Simulation summary

compound	space group	case	method	remark	result
tetragonal silicon(IV) sulfide	-	Mg on the Si site, 1 in 8	GGA-PBEsol	-	net spin moment of the cell 1.998 μB; largest spin moment on one atom 0.182 μB
phosphorus(V) bromide	Pbcm, orthorhombic	neutral P-site vacancy, 48-atom cell	TM	-	net spin moment of the cell 1 μB; largest spin moment on one atom 0.226 μB
tin(IV) sulfide	I41/amd, tetragonal	Rh on the Sn site, 1 in 8	GGA-PBEsol	doubtful	net spin moment of the cell 0.005 μB; largest spin moment on one atom 0.000 μB
magnetite (ferrosoferric oxide)	Fd-3m, cubic	C on the O site, 1 in 16	HSE12	-	net spin moment of the cell 52 μB; largest spin moment on one atom 4.240 μB
dicalcium stannate	Pbam, orthorhombic	As on the O site (4-fold site), 1 in 16	r²SCAN	-	net spin moment of the cell 1 μB; largest spin moment on one atom 0.484 μB
coesite (silicon dioxide)	C2/c, monoclinic	Zn on the Si site (site 1 of 2), 1 in 8	GGA-PBEsol	-	net spin moment of the cell 2 μB; largest spin moment on one atom 0.312 μB
HgAl2SeTe3	P1, triclinic	neutral Al-site vacancy (site 1 of 2), 35-atom cell	HLE16	-	net spin moment of the cell 0.995 μB; largest spin moment on one atom 0.414 μB
In3GaAl2P6	Pm	neutral P vacancy (site 6 of 6), 24-atom cell	GGA-PBEsol	doubtful: two programs disagree under PBEsol	net spin moment of the cell 0.395 μB